{"compound": "beta-divanadium hydride", "space_group": "C2/m", "method": "rev-vdW-DF2", "energy above this structure for a polymorph in space group I41/amd [eV/atom]": 0.001}